{"compound": "YWF6", "space_group": "Fm-3m, cubic", "method": "PET-MAD-S 1.6 (machine-learned potential)", "bulk modulus [GPa]": 92}
{"compound": "Sr2ScTaO6", "space_group": "P4/mmm", "method": "DFT-PBEsol", "bulk modulus [GPa]": 166}
{"compound": "ZnGd3O", "space_group": "R-3m", "system": "on the lattice of MgGd3O", "method": "DFT-r2SCAN", "bulk modulus [GPa]": 59}
{"compound": "AgAu3In", "space_group": "P-1, triclinic", "method": "PET-OMat-S (machine-learned potential)", "bulk modulus [GPa]": 87}
{"compound": "Mg2SnCdSe4", "space_group": "C2/m, monoclinic", "method": "DFT-PBEsol", "bulk modulus [GPa]": 64}
{"compound": "YSc2Ge4", "space_group": "Immm, orthorhombic", "system": "keeping the YSc2Si4 lattice", "method": "PET-OMat-S (machine-learned potential)", "bulk modulus [GPa]": 117}
{"compound": "MgZrPdIn", "space_group": "F-43m", "method": "PET-OMat-S (machine-learned potential)", "bulk modulus [GPa]": 92}
{"compound": "ordered Cd0.4Hg0.2Zn0.4Te", "space_group": "R3m, rhombohedral", "system": "30% unlike-species pairs, R3m ordering", "method": "Stillinger-Weber (force field)", "bulk modulus [GPa]": 47}